DFT results

At the DFT (r2SCAN) level, Ba₂ClP (R3̄m) shows an electronic contribution to the dielectric constant from r2SCAN of 5.12.
At the r²SCAN+rVV10 level, Hg₅O (R3̄m) shows a solar absorptance of a flat surface of 41 %, a −Re(ε)/Im(ε) at a wavelength of 633 nm of 1.25, a reflectivity at 633 nm of 39 %, a visible light transmission (VLT) at 10 nm film thickness of 45 %, a 633 nm reflectivity contrast between light polarizations of 72 points and an intermediate-to-maximum principal plasma frequency ratio of 0.89.
According to DFT (PBEsol), ZrTcGa (Imma) has a logarithmic average phonon frequency ω_log of 15.8 meV, a λL (clean limit) of 58 nm, a superconducting coherence length in the clean limit of 523 nm and a λ⟨ω²⟩ of 144 meV².
According to DFT (r2SCAN), CrFeP4 (P2/m) has a magnetic moment per atom of 0.00 μB/atom.
At the hybrid DFT (HSE06) level, Cl₅Nb₃O₂ (Pnnm) shows a computed min. direct gap of 1.77 eV.
According to hybrid DFT (HSE06), LiBa2AgH6 (P4/mmm) has a computed band gap of 1.17 eV.
According to DFT (r2SCAN), BaInPd₂Sn (P4/nmm) has a magnetic moment per atom of 0.00 μB/atom.
At the DFT (r2SCAN) level, ReSi2O3(PO4)3 (P-1) shows an electronic contribution to the dielectric constant from r2SCAN of 2.73.
At the hybrid DFT (HSE06) level, B₂O₃ (boric oxide) (C2) shows a computed band gap of 8.25 eV. As measured, B2O3 (amorphous) has an optical gap of 7.2 eV (UV absorption edge).
According to DFT (r2SCAN), B₂C₆La (Pmmm) has a density ρ of 3.78 g/cm³, a cohesive energy (E_coh) of 7.05 eV per atom and a DOS at EF of 0.207 per eV per atom.
At the r²SCAN+rVV10 level, AlBe₂LiTe₄ (I4̄) shows a cell volume per atom of 25.5 Å³ per atom.
At the optB86b-vdW level, Rb₂CuCl₄ (rubidium tetrachlorocuprate(II)) (Cmce) shows a density ρ of 3.23 g/cm³ and a decomposition energy (negative if stable) of 11 meV/atom.